Cl diffusion in the Σ9 symmetric tilt grain boundary of fcc Ir with (221) boundary plane and [1$\bar{1}$0] tilt axis; RPBE (remark: the same calculation in r2SCAN missed its lab check); Cl_Ir–V_Ir pair migration barrier along [1$\bar{1}$0] 2.01 eV; Cl_Ir–V_Ir pair migration barrier along [11$\bar{4}$] 2.32 eV; activation energy for migration of the Cl interstitial or interstitialcy along [1$\bar{1}$0] 0.45 eV; activation energy for migration of the Cl interstitial or interstitialcy along [11$\bar{4}$] 2.27 eV